Calculated properties

We ran rev-vdW-DF2//r2SCAN+rVV10 on the initially bare β-Si3N4(10-10) surface after substitution of 3 F for each of 0.8 N atoms per nm² (1.32 nm^2 surface supercell) (remark: a rebuilt layer, which a real surface needn't reach) and found that its vacuum potential energy step change from the unmodified surface, relative to the deep-slab potential is 0.17 eV.
When the reaction O-H* + Al(iBu)3 → O-Al(iBu)2* + isobutane (Al(iBu)3 = triisobutylaluminium) on SiOCH, modeled as methylated amorphous SiO2 with 2.8 Si-CH3 and 1.4 OH per nm² (10 Pa gas pressure, 1.45 nm² cell) is calculated with transition-state theory on HSE06-D3(BJ)//r2SCAN+rVV10 (remark: r2SCAN+rVV10 missed its lab check on sticking probabilities; one patch of a glass that a learned potential made; the slab may have a lower form), the log10 of the reverse rate constant in s⁻¹ at 250 °C is -3.5 and the log10 of the reaction probability per impingement at T = 250 °C is 0.0.